## Cu adatom at a close-packed W(110) step
transition-state theory on r2SCAN+rVV10 results
remark: this method missed its lab check on barriers; the slab's magnetism may be an artefact
terrace hopping rate per path at 25 °C: 5.4e+06 s⁻¹
terrace hopping rate per path at 100 °C: 6.4e+07 s⁻¹
terrace hopping rate per path at 250 °C: 1.1e+09 s⁻¹
terrace hopping rate per path at 400 °C: 5.2e+09 s⁻¹

## single Cu adatom at a close-packed step on Cu(100) with Mn in every other edge site
transition-state theory on r2SCAN+rVV10 with PBEsol's prefactor results
remark: this method missed its lab check on barriers; the added element's arrangement is assumed
terrace hopping rate per path at 25 °C: 62 s⁻¹
terrace hopping rate per path at 100 °C: 9100 s⁻¹
terrace hopping rate per path at 250 °C: 2.7e+06 s⁻¹
terrace hopping rate per path at 400 °C: 6.3e+07 s⁻¹

## Co/Co(0001), single adatom at an A-type step
transition-state theory on RPBE results
remark: the same calculation in r2SCAN+rVV10 missed its lab check on barriers; only a scale, as the barrier is under 3 kT
terrace hopping rate per path at 250 °C: 1.9e+11 s⁻¹
terrace hopping rate per path at 400 °C: 3.4e+11 s⁻¹

## single Rh adatom at a B-type step on Rh(111) with Sn in every other edge site
transition-state theory on PBEsol results
remark: the same calculation in r2SCAN+rVV10 missed its lab check on barriers; the adatom is metastable, as it's lower once it enters or rearranges the surface; the added element's arrangement is assumed
terrace hopping rate per path at 25 °C: 1.1e+09 s⁻¹
terrace hopping rate per path at 100 °C: 5.1e+09 s⁻¹
terrace hopping rate per path at 250 °C: 2.9e+10 s⁻¹
terrace hopping rate per path at 400 °C: 7.6e+10 s⁻¹

## Mo adatom at a close-packed Ir(100) step
transition-state theory on r2SCAN+rVV10 results
remark: this method missed its lab check on barriers
terrace hopping rate per path at 25 °C: 4.1e-11 s⁻¹
terrace hopping rate per path at 100 °C: 1.7e-06 s⁻¹
terrace hopping rate per path at 250 °C: 0.31 s⁻¹
terrace hopping rate per path at 400 °C: 250 s⁻¹

## single Ru adatom at a square-microfaceted A step of Ru(0001) whose edge has Al in every third site
transition-state theory on PBEsol results
remark: the same calculation in r2SCAN+rVV10 missed its lab check on barriers; the added element's arrangement is assumed
terrace hopping rate per path at 25 °C: 0.12 s⁻¹
terrace hopping rate per path at 100 °C: 61 s⁻¹
terrace hopping rate per path at 250 °C: 73000 s⁻¹
terrace hopping rate per path at 400 °C: 3.7e+06 s⁻¹

## a single Mo adatom at a close-packed step, with Mg in every second site of its edge, of Mo(110)
transition-state theory on PBEsol with r2SCAN+rVV10's prefactor results
remark: the same calculation in r2SCAN+rVV10 missed its lab check on barriers; the adatom is metastable, as it's lower once it enters or rearranges the surface; the added element's arrangement is assumed
terrace hopping rate per path at 25 °C: 28 s⁻¹
terrace hopping rate per path at 100 °C: 4100 s⁻¹
terrace hopping rate per path at 250 °C: 1.3e+06 s⁻¹
terrace hopping rate per path at 400 °C: 3e+07 s⁻¹

## Ni/Ni(111), single adatom at an A-type step
transition-state theory on RPBE results
remark: the same calculation in r2SCAN+rVV10 missed its lab check on barriers
terrace hopping rate per path at 25 °C: 5.5e+10 s⁻¹

## single cobalt adatom at an A-type step, with its square microfacet, on Al(111)
transition-state theory on r2SCAN+rVV10 results
remark: this method missed its lab check on barriers; the adatom is metastable, as it's lower once it enters or rearranges the surface
terrace hopping rate per path at 25 °C: 1.9e+10 s⁻¹
terrace hopping rate per path at 100 °C: 5.3e+10 s⁻¹

## Pt/Pt(111), single adatom at an A-type step
transition-state theory on r2SCAN+rVV10 with PBEsol's prefactor results
remark: this method missed its lab check on barriers; the slab's magnetism may be an artefact
terrace hopping rate per path at 25 °C: 7.7e+06 s⁻¹
terrace hopping rate per path at 100 °C: 9.3e+07 s⁻¹
terrace hopping rate per path at 250 °C: 1.6e+09 s⁻¹
terrace hopping rate per path at 400 °C: 7.7e+09 s⁻¹

## Ru adatom at a close-packed Ta(110) step
transition-state theory on PBEsol results
remark: the same calculation in r2SCAN+rVV10 missed its lab check on barriers
terrace hopping rate per path at 25 °C: 28 s⁻¹
terrace hopping rate per path at 100 °C: 4000 s⁻¹
terrace hopping rate per path at 250 °C: 1.2e+06 s⁻¹
terrace hopping rate per path at 400 °C: 2.7e+07 s⁻¹